compound; space group; case; theory; remark; result
tungsten (W); Pm-3n, cubic; vacancy-mediated migration of Ca, substituting for W, as a complex with a vacant W site; optB86b-vdW on r2SCAN geometries; not checked against measurements; "energy barrier for migration parallel to [010] 3.94 eV; upper bound on the migration barrier for three-dimensional diffusion 4.51 eV; highest saddle-point energy for solute jumps, relative to the most stable solute–vacancy pair 3.64 eV; Eb(solute–vacancy), with Eb > 0 for attraction 1.93 eV"
zirconium disilicide (ZrSi2); Cmcm, orthorhombic; vacancy-mediated migration of Mg, replacing Si, paired with a vacancy on the Si sublattice, axis lengths c < a < b; DFT (r2SCAN); "not checked against measurements; activation energies built on it missed their lab check"; "energy barrier for migration parallel to [001] 1.21 eV; upper-bound migration barrier for diffusion in the (010) plane 1.24 eV; upper bound on the migration barrier for three-dimensional diffusion 2.15 eV; highest saddle-point energy for solute jumps, relative to the most stable solute–vacancy pair 0.44 eV"
diffusion of the pair of substitutional Zn and a vacancy on Al sites in bulk CsCl-type IrAl; -; -; RPBE; not checked against measurements; migration energy barrier 2.28 eV
niobium disilicide (NbSi2); P6_222, hexagonal; migration of the Ge interstitial; RPBE on r2SCAN geometries; not checked against measurements; "energy barrier for migration parallel to [001] 0.81 eV; barrier to long-range 3D migration 1.16 eV; dissolution energy of Ge at the rate-limiting saddle point (reference: bulk germanium) 4.45 eV; energy of the true interstitial relative to the lowest-energy configuration, in which it occupies a host site 0.46 eV; migration barrier for purely interstitial diffusion, without occupying a host lattice site 1.47 eV"
ZrN; Fm-3m; Be migration by the vacancy mechanism, on Zr's site, paired with a vacancy of Zr; PBEsol on r2SCAN geometries; "not checked against measurements; activation energies built on it missed their lab check"; "barrier to long-range 3D migration 3.31 eV; highest saddle-point energy for solute jumps, relative to the most stable solute–vacancy pair 0.65 eV"
diffusion of the pair of substitutional W and a vacancy on Ta sites in bulk WC-type TaN; -; -; RPBE; "not checked against measurements; not relaxed in its magnetic state"; migration energy barrier 3.66 eV
rhodium silicide (RhSi); Pnma, orthorhombic; migration of the Re interstitial, c > a > b; PBEsol on r2SCAN geometries; not checked against measurements; "energy barrier for migration parallel to [010] 1.45 eV; migration barrier within the (001) plane 2.58 eV; barrier to long-range 3D migration 2.58 eV; dissolution energy of Re at the rate-limiting saddle point (reference: bulk rhenium) 5.56 eV; energy of the true interstitial relative to the lowest-energy configuration, in which it occupies a host site 0.65 eV; migration barrier for purely interstitial diffusion, without occupying a host lattice site 0.80 eV"
hafnium carbide (HfC); Fm-3m, cubic; vacancy-mediated migration of Co, substituting for Hf, as a complex with a vacant Hf site; optB86b-vdW on r2SCAN geometries; "not checked against measurements; a lower path may be missing; activation energies built on it missed their lab check"; "barrier to long-range 3D migration 4.11 eV; highest saddle-point energy for solute jumps, relative to the most stable solute–vacancy pair 3.05 eV"
diffusion of the pair of substitutional Ru and a vacancy on Al sites along the Σ5 (210)[001] symmetric tilt grain boundary in L12 Al3Sc; -; -; RPBE; not checked against measurements; barrier height for diffusive migration along [001] 1.51 eV
trinickel silicide (Ni3Si); Pm-3m, cubic; vacancy-mediated migration of Pd, substituting for Ni, as a complex with a vacant Ni site; DFT (r2SCAN); "not checked against measurements; an upper bound; activation energies built on it missed their lab check"; "barrier to long-range 3D migration 1.23 eV; highest saddle-point energy for solute jumps, relative to the most stable solute–vacancy pair 0.90 eV"
molybdenum mononitride (MoN); Pnma, orthorhombic; vacancy-mediated migration of La, on the Mo site, paired with a V_Mo, axes b < c < a; optB86b-vdW on r2SCAN geometries; "not checked against measurements; the perfect host can distort, which makes this less sure; a structure wasn't relaxed in its final electronic state; activation energies built on it missed their lab check"; "energy barrier for migration parallel to [010] 3.52 eV; upper-bound migration barrier for diffusion in the (100) plane 4.01 eV; upper bound on the migration barrier for three-dimensional diffusion 4.13 eV; highest saddle-point energy for solute jumps, relative to the most stable solute–vacancy pair 0.20 eV"
tantalum hemicarbide (Ta2C); P-3m1, trigonal; vacancy-mediated migration of Sb, substituting for Ta, as a complex with a vacant Ta site; RPBE on r2SCAN geometries; "not checked against measurements; activation energies built on it missed their lab check"; "migration barrier within the (001) plane 4.98 eV; upper bound on the migration barrier for three-dimensional diffusion 6.49 eV; highest saddle-point energy for solute jumps, relative to the most stable solute–vacancy pair 4.98 eV"